{"compound": "ordered Ga₀.₈₇₅Al₀.₁₂₅Sb", "space_group": "F4̄3m", "method": "HSE", "computed fundamental gap including spin–orbit effects [eV]": 0.69}